{"formula": "SnSi₂", "sg": "Fm3̄m", "xc": "SCAN", "density of states within about 0.2 eV of the Fermi level [states/eV per atom]": 0.566, "mean Fermi velocity [10⁵ m/s]": 11.43}
{"formula": "NaBaHfBiO6", "sg": "P4/nmm", "xc": "PBE", "remark": "doubtful", "hole mass (harmonic mean over directions) [m_e]": 1.435}
{"formula": "AlGa₃O₆", "sg": "Cm", "case": "(010) in-plane biaxial strain of +2%, no out-of-plane cell relaxation", "xc": "PET-OMAD-S (machine-learned potential)", "energy relative to the unstrained cell [meV/atom]": 10.26, "mean in-plane stress, positive in tension [GPa]": 7.716}
{"formula": "Li₂MoO₄", "sg": "Fd3̄m", "xc": "PBEsol", "remark": "doubtful", "hole mass (harmonic mean over directions) [m_e]": 1.864}
{"formula": "Sb₈Se₃Te", "sg": "P3m1", "case": "keeping the Bi₈Se₃Te lattice", "xc": "r2SCAN+D3(BJ)", "mean distance to the nearest neighbour [Å]": 2.931, "mean distance from the Sb site to its 6 nearest neighbours [Å]": 3.183}
{"formula": "VS₂", "case": "two-dimensional crystal, keeping the MoS₂ lattice", "xc": "LDA", "remark": "doubtful: the smearing may have much effect on the result", "largest spin moment on one atom [μB]": 0.000}
{"formula": "MgZnW₂O₈", "sg": "P2", "case": "uniaxial [001] strain of -1%", "xc": "PBEsol", "volume [Å³ per atom]": 10.9}
{"formula": "GaAl₂N₃", "sg": "I4̄m2", "xc": "PBE", "volume [Å³ per atom]": 11.2}
{"formula": "MoN", "sg": "P6₃/mmc", "case": "-0.8% (0001) biaxial strain", "xc": "TPSS", "calculated band gap [eV]": 0.00, "experiment": "unstrained MoN (phase not stated): band gap 0 eV (a metal, no gap)"}
{"formula": "La₂Pd₄Ga₃Al₃", "sg": "P6/mmm", "case": "+2% (101̄0) biaxial strain", "xc": "PBE", "remark": "doubtful", "energy relative to the unstrained cell [meV/atom]": 8.171}
{"formula": "GaAlO₃", "sg": "Cm", "case": "-0.8% (100) biaxial strain", "xc": "PBEsol", "longest distance from O to its first shell of neighbours [Å]": 2.070, "strain normal to the (100) plane [%]": 0.963}
{"formula": "WMoO₆", "case": "two-dimensional crystal, strained -1.5% along both in-plane axes", "xc": "PBEsol", "energy relative to the unstrained cell [meV/atom]": 6.898, "mean in-plane stress, positive in tension [N/m]": -3.698}